First-principles data

At the HSE06 level, the vacancy–calcium complex (v<sub>O</sub>–Ca<sub>Ga</sub>) in monoclinic Ga<sub>2</sub>O<sub>3</sub> (on the O site with 3 Ga neighbours at a mean 1.91 Å and the Ga site with 6 O neighbours at a mean 2.00 Å, net spin 1 μB at charge 0 and 0 μB at charge -1, in a metastable form at charge -1) (remark: one charge is never the lowest (negative U); the host also self-traps holes; such barriers missed their lab check, and real ones can be far lower) shows a hole capture barrier E<sub>b</sub> (classical, CCD, initial charge state q = -1) of 0.64 eV and a Marcus hole-capture barrier, q = -1 of 0.69 eV.

At the HSE06 on r²SCAN geometries level, AlSb (F-43m) with Zn on 6.25% of the Al sites (1.1×10²¹ cm⁻³) (periodic array of neutral dopants, at the undoped r2SCAN+rVV10 lattice, no spin-orbit coupling) (remark: this method missed its lab check) shows a hole optical effective mass of 0.428 m₀ and an unscreened Drude plasma energy of 1.86 eV.

According to harmonic transition-state theory on RPBE//rev-vdW-DF2, the reaction Si3H8* → SiH3SiH2* + SiH3* on Si-terminated tetragonal MoSi2(112) precovered with 2.4 (CH3)3CN per nm² (1.65 nm² cell) (remark: the barrier may be too high, as the path starts above the reactants' lowest state; the layer rearranges into a higher form than its reference, and a lower one may exist; only an estimate, as no saddle converged; the reactant is unbound in this method, so this means little) has a log₁₀ of the forward rate constant k<sub>f</sub> (s⁻¹) at 200 °C of -11.1, a log₁₀ of the forward rate constant k<sub>f</sub> (s⁻¹) at 300 °C of -7.1 and a log₁₀ of the forward rate constant k<sub>f</sub> (s⁻¹) at 400 °C of -4.3.

At the HSE06 level, near-interfacial interstitial C in a stack of nitrided SiO<sub>2</sub> on the polar faces of 4H-SiC (2.2 Å into the amorphous SiO2 from interface 2, the C face, (000-1), of 4H-SiC against nitrided SiO2, bonded to 1 O + 1 Si at charge +2, bonded to 1 O + 2 Si at charge -2) (remark: one site in one model; one charge is only metastable; includes a wider rearrangement of the stack; its rebonding leaves an atom further out short of a bond; the defect moves or rebonds away from this site; not converged with the cell's size; this method missed its lab check) shows a vertical transition level for charge -1 to -2 above the VBM of 4H-SiC of 3.88 eV, a structural relaxation energy after vertical charging, q = -1 to q = -2 of 0.71 eV, a vertical transition level for charge -2 to -1 above the VBM of 4H-SiC of 2.13 eV, a structural relaxation energy after vertical charging, q = -2 to q = -1 of 1.04 eV and a mass-weighted atomic displacement on charge capture or emission, ΔQ (-1/-2) of 2.2 amu^½ Å.

According to ωB97M-V/C-PCM//B3LYP-D4, the aqueous cleavage of the Ga-N bond of GaCl2(H2O)-NHGa(OH)2(H2O) (a cluster model of GaN) by HCl (3 further explicit waters, etchant at 1 mol/L, its parts already together, a path on which the metal first binds the new group) (remark: this method missed its lab check; the change with temperature is unreliable; the metal has fewer neighbors than in many solids, so may react far more easily than its film; the metal may hold too few waters; ωB97M-V's barriers on metals are below measured ones; forms with a further bridge, which can be much lower, were left out) has a log10 of the per-bond transition state theory rate in s⁻¹ at 80 °C with 1 M preformed etchant complex of 3.7.

At the harmonic transition-state theory on rev-vdW-DF2 level, the dissociation of adsorbed HCHO into adsorbed HCO and H on O-precovered Ru(0001) (11.8 O atoms per nm²) (1.02 nm² cell) (remark: this method missed its lab check on clean surfaces' barriers; the barrier may be too high, as the path starts above the reactants' lowest state) shows a log₁₀ of the forward rate constant k<sub>f</sub> (s⁻¹) at 200 °C of 8.0, a log₁₀ of the forward rate constant k<sub>f</sub> (s⁻¹) at 300 °C of 9.0, a log₁₀ of the forward rate constant k<sub>f</sub> (s⁻¹) at 400 °C of 9.7 and a log10 k<sub>b</sub> (s⁻¹ per site, unit coverages) at 300 °C of 7.3.

At the BEEF-vdW on rescaled rev-vdW-DF2 geometries level, the PtSi(011) slab with one Rh atom substituted at the Pt site 4.0 Å below its Si-terminated surface (axes b < a < c) (remark: the same calculation in rev-vdW-DF2 missed its lab check on pure metals) shows a substitution energy of Rh for Pt relative to bulk Rh and bulk Pt of -0.56 eV.

At the DD-PBE0 on HSE06 geometries level, Si on La's site next to Zr on La's site in hexagonal La2O3 in P-3m1 (charge +1, spin 1/2, about Cs symmetry, nucleus: Zr with 5 O at 2.04 to 2.45 Å and 1 Si at 3.09 Å, part of the defect and with the most spin) (remark: not checked against measurements; this charge is never the stable one) shows a ⁹¹Zr quadrupole coupling constant C<sub>Q</sub> of -73.5 MHz.

At the HSE06 level, C on Si's site next to S on O's site in α-quartz SiO2 in P3221 (charge +1, spin 1/2, about C1 symmetry, nucleus: Si with 3 O at 1.61 Å and 1 S at 2.09 Å, 2.09 Å from the atom with the most spin) shows an atomic spin population (Voronoi partitioning) of 0.006 electrons, a s-orbital spin population in the atom's PAW sphere of -0.003 electrons, a p-projected spin magnetization within the atom's PAW sphere of -0.006 electrons and a d-orbital spin population in the atom's PAW sphere of 0.001 electrons.

At the r²SCAN+rVV10 level, a shorted capacitor of polar (Pca21) Hf0.5Zr0.5O2 (001) between Zr(0001) electrodes (8 cation planes thick, ordered alloy, hcp Zr strained to fit the film, abrupt single-domain model, polarization counted from cubic fluorite, polarized from bottom to top, with one O moved from the film's outermost layer into the electrode at the bottom interface, one per 79 Å², neutral cell, planes counted from the interface that the polarization points away from) (remark: not checked against measurements; the electrode is strained by up to 6.6%; an electrode reconstructed) shows a band shift due to the defect at cation plane 1, relative to E<sub>F</sub> of 0.09 eV, a band shift due to the defect at cation plane 2, relative to E<sub>F</sub> of 0.04 eV, a band shift due to the defect at cation plane 3, relative to E<sub>F</sub> of 0.03 eV, a band shift due to the defect at cation plane 4, relative to E<sub>F</sub> of 0.03 eV, a band shift due to the defect at cation plane 5, relative to E<sub>F</sub> of 0.02 eV and a band shift due to the defect at cation plane 6, relative to E<sub>F</sub> of 0.01 eV.

At the r²SCAN level, an interstitial oxygen atom (O<sub>i</sub>) in hexagonal hafnium boride (HfB<sub>2</sub>) in P6/mmm, #191 (most stable site, O next to 1 B) shows a shortest oxygen-boron distance of 1.43 Å and an O offset from the nearest ideal B position of 1.28 Å.

According to HSE06 on r²SCAN geometries, a Zn atom (bonded to 4 O; 2.86 Å from the defect) at an O vacancy holding two H (charge +2; as one H on metal and a hydroxyl; the missing O was bonded to 1 Ga and 3 Zn; nearest metals Zn at 1.8 Å, Zn at 1.9 Å, Ga at 2.2 Å, Zn at 2.9 Å and Ga at 3.3 Å) in amorphous In-Ga-Zn oxide (In:Ga:Zn = 1:3:2) (remark: such values missed their lab check; a learned potential made the glass) has a ⁶⁷Zn C_Q of 15.7 MHz.

According to PBEsol on HSE06 geometries, the calcium–calcium complex (Ca<sub>Al</sub>–Ca<sub>Al</sub>) in wurtzite AlN (charge -1, spin 1/2, about Cs symmetry, nucleus: Ca with 5 N at 2.17 to 2.81 Å, part of the defect, 2.27 Å from the atom with the most spin) (remark: the isotropic part lacks core polarization) has an isotropic ⁴³Ca hyperfine coupling a of 3.64 MHz and an anisotropic ⁴³Ca hyperfine constant b (A∥ = a + 2b) of -2.03 MHz.

At the r²SCAN-D4/SMD//B3LYP-D4 level, the Si(OH)<sub>3</sub>-OGe(OH)<sub>3</sub> + H<sub>3</sub>PO<sub>4</sub> + H<sub>3</sub>O⁺ reaction (aqueous, Si-O cleavage, SiGe oxide cluster model) (3 further explicit waters, etchant at 1 mol/L, its parts already together, associative path) (remark: this method missed its lab check; the change with temperature is unreliable) shows a log10 of the per-bond transition state theory rate in s⁻¹ at 80 °C with 1 M preformed etchant complex of 2.7 and a log10 of the per-bond transition state theory rate in s⁻¹ at 160 °C with 1 M preformed etchant complex of 2.4.

At the r²SCAN+rVV10 level, a slab model of the monoclinic Hf<sub>0.5</sub>Zr<sub>0.5</sub>O<sub>2</sub> (110) surface (P21/c, free-standing, 8 cation layers) (Hf and Zr in alternate planes, with 1 NH3 taken up on each face per 38 Å² cell) (remark: not checked against measurements; sensitive to the arrangement of H) shows a layer-averaged bond length for cation layer 7 (layer 1 at the face with the higher vacuum level) of 2.132 Å and a layer-averaged bond length for cation layer 8 (layer 1 at the face with the higher vacuum level) of 2.091 Å.

According to RPBE on rescaled r²SCAN geometries, sulfur trapped by the rhodium vacancy in cubic intermetallic RhAl in Pm-3m, #221 (S next to 8 Al and 5 Rh) (remark: not checked against measurements; the small cell strains the interstitial, raising its energy) has a binding energy of interstitial sulfur to the vacancy excluding ZPE (positive for attraction) of 3.28 eV and a S–vacancy binding energy (relative to interstitial S, positive for attraction, with r2SCAN ZPE correction) of 3.33 eV.

At the r²SCAN level, an O atom (bonded to 2 Ga and 1 Zn at 1.82 to 2.22 Å) in amorphous multicomponent oxide with In, Ga and Zn cations in a mole ratio of 1:4:1 (defect-free, quenched sample 5) (remark: such values missed their lab check; a learned potential made the glass; the sign means little, as η is near 1) shows a ¹⁷O NMR quadrupolar coupling parameter C_Q of 5.71 MHz and a η<sub>Q</sub> of 0.90.

At the PBEsol ΔSCF on r²SCAN+rVV10 geometries level, an N atom (in C6H18N3Zr; bonded to 2 C and Zr, and to Hf of the surface; one of 2 alike) of the adsorbed product of the step Zr(NMe2)4 → Zr(NMe2)3* + NMe2* on bare monoclinic HfO2(-111) (coverage 0.76 per nm²) (remark: its lab check passed, but had no case like this; the product may have lower forms) shows a N 1s BE (vs. E<sub>vac</sub> of the adsorbate-free surface, one-point calibration to experiment) of 403.46 eV.

According to HSE06, an N vacancy plus H close to the interface between Al<sub>2</sub>SiO<sub>5</sub> and the (0001) face of GaN (1.5 Å into the GaN from interface 1, the Ga face, (0001), of GaN against Al2SiO5) (remark: one site in one model; the passivant doesn't stay bonded at the defect; includes a wider rearrangement of the stack; its depth differs with its charge; this method missed its lab check) has an ε(+4/+2) − E<sub>VBM</sub>, GaN of 1.80 eV and an ε(+2/0) − E<sub>VBM</sub>, GaN of 2.64 eV.

According to r²SCAN, amorphous SiO<sub>2</sub> with one OH group to six Si, containing one interstitial Sn atom (charge +1, Fermi level at mid-gap, mean over cells' lowest sites) (remark: not checked against measurements; the glass is a bond-switching model) has an E<sub>sol</sub> vs. bulk Sn of 1.71 eV and an insertion energy relative to an isolated Sn atom of -1.42 eV.

At the r²SCAN+rVV10//rev-vdW-DF2 level, cyclo[CH(SiH)CHCHCHCH]* decomposition to (Cp)* and SiH* over Si-terminated HfSi(210) (indexed with b < c < a) (remark: the same calculation in rev-vdW-DF2 missed its lab check) shows an E<sub>a</sub> from the adsorbed reactant of 0.70 eV.

According to optB88-vdW//rev-vdW-DF2, SiCl adsorbed on Ni-terminated δ-Ni2Si(100) (axes b < a < c) precovered with 15.3 Si per nm² (1.05 nm² cell) (remark: the same calculation in rev-vdW-DF2 missed its lab check on clean surfaces; the surface itself rearranges) has a reaction energy to form it from the gases SiH<sub>4</sub>, HCl and H<sub>2</sub> of -1.12 eV and a change in adsorbate binding energy from the clean surface (positive = weakened, negative = strengthened) of 0.54 eV.

According to LDA, polar orthorhombic (Pca21) Hf<sub>0.5</sub>Zr<sub>0.5</sub>O<sub>2</sub> with Al on 12.5% of the cation sites and W on 6.25% of the cation sites (stress-free, one quasi-random Hf13Zr13Al4W2O64 cell, uniform polarization reversal with oxygen crossing the cation planes, through Pbcm) (remark: not checked against measurements) has an activation barrier for ferroelectric switching of 141.1 meV per formula unit, a reaction energy of polarization switching, E<sub>final</sub> − E<sub>initial</sub>, without dopant rearrangement of -0.7 meV per formula unit and a half the switched polarization along c of 77.3 μC/cm².

At the PBE0-D3(BJ)//ωB97X-D3(BJ) level, the gas-phase oxidative addition Ru(C2H5)Cp(CO) + PH3 → RuH(C2H5)(PH2)Cp(CO) (remark: the same calculation in ωB97M-V missed its lab check on activation energies) shows an enthalpic barrier at 298 K from infinitely separated reactants along the singlet reaction path of -3.4 kJ/mol.

According to harmonic transition-state theory on optB88-vdW//rev-vdW-DF2, the reaction Rh(CH2CHCH2)(CO)2* → Rh(CO)2* + CH2CHCH2* on Si-terminated MnP-type RhSi(011) (axes b < a < c) precovered with 3.8 CH2CHCH2 per nm² (1.58 nm² cell) (remark: the same calculation in rev-vdW-DF2 missed its lab check on clean surfaces' barriers; the layer has a lower arrangement that the search missed; the saddle has no imaginary mode on a rigid slab; the surface itself rearranges; any barrier to entering the layer is left out; may be too fast, as any rise to the separated fragments isn't counted) has a log10 of the unblocked reaction probability per gas-surface encounter at 300 °C (no blocking by the layer) of 0.0.

At the r²SCAN+rVV10 level, partially Br-exchanged GaN(10-10) (4.1 NH<sub>2</sub> per nm² replaced by Br), originally with one NH<sub>2</sub> on each top Ga and one H on each top N (0.99 nm² cell) shows a valence band edge of the top half of the slab, referenced to the vacuum level of -6.08 eV and an E<sub>CBM</sub> − E<sub>vac</sub> for the slab's top half of -3.34 eV.

According to rev-vdW-DF2, SiI<sub>2</sub>OCH(CH<sub>3</sub>)<sub>2</sub> adsorbed on the (131) surface of C54-phase TiSi<sub>2</sub> with mixed Si/Ti termination (lattice parameters a < b < c) (remark: some starts fell apart, so it may be short-lived) has a smallest bond length between O of the adsorbate and Ti of the surface of 2.11 Å, a smallest bond length between Si of the adsorbate and Ti of the surface of 2.56 Å, a smallest bond length between I of the adsorbate and Ti of the surface of 2.81 Å, a d(C–C) in the adsorbate of 1.51 Å, a r(C–O) within the adsorbate of 1.50 Å and a r(O–Si) within the adsorbate of 1.75 Å.

At the rev-vdW-DF2 level, the reaction Rh(MeCp)(chd)* → Rh(cyclo[CH2CHCHCHCHCH])(MeCp)* + H* on Rh(211) precovered with 7.9 O per nm² (1.78 nm² cell, chd: 1,3-cyclohexadiene) (remark: this method missed its lab check on clean surfaces' barriers; the surface itself rearranges; the layer rearranges into a higher form than its reference, and a lower one may exist; it binds differently on the clean surface; the clean surface's value is doubtful) shows a difference in gas-referenced transition-state energy between the covered and clean surfaces (covered − clean) of 2.82 eV.

At the rev-vdW-DF2 level, SiCH3 on the Ni/Si-terminated NiSi(010) surface (b < a < c setting) shows a net Bader charge of the adsorbate of 0.29 e, a change in work function due to adsorption of one adsorbate per 1.16 nm² of -0.39 eV and a highest-frequency harmonic mode of the adsorbate of 3028 cm-1.

At the PBEsol level, a single Ir adatom at a B step (with a triangular microfacet) of Ag(111) (remark: the same calculation in r2SCAN+rVV10 missed its lab check on metal adatoms; the adatom is metastable, as it's lower once it enters or rearranges the surface; functionals disagree on its spin) shows an energy change on adsorbing a free atom at the step's foot (negative if bound) of -5.193 eV.

At the r²SCAN level, H interstitial near the Ge(001) interface with Al<sub>2</sub>O<sub>3</sub> (2.2 Å into the Ge from interface 2, the lower (001) face of Ge against Al2O3, bonded to 1 O at charge +1, bonded to 1 Ge at charge -1) (remark: one site in one model; one charge is only metastable; its depth differs with its charge; the same calculation in HSE06 missed its lab check) shows a (+1/0) charge transition level above the Ge VBM of 1.23 eV and a (+1/-1) charge transition level above the Ge VBM of 0.69 eV.

According to PW6B95-D3(BJ)//ωB97X-D3(BJ), the pre-reactive complex of the abstraction SnCl<sub>2</sub> + GeH<sub>3</sub> → SnCl + GeH<sub>3</sub>Cl in the gas phase (doublet) (remark: not checked against measurements) has an enthalpy minus the summed enthalpies of the isolated reactants, all at 298 K of -75.2 kJ/mol.